DFT results

Crystal	Symmetry	Theory	Electric field gradient V_zz at Mn [×10²¹ V/m²]	Electric field gradient asymmetry η at the manganese nucleus	Magnitude of e²qQ/h at the Mn site [MHz]	Highest NQR transition frequency for Mn [MHz]	Electric field gradient V_zz at Zn [×10²¹ V/m²]	Electric field gradient asymmetry η at the zinc nucleus
MnZn	P4/nmm	DFT (r2SCAN)	-0.78	0.00	6.20	1.86	-0.06	0.00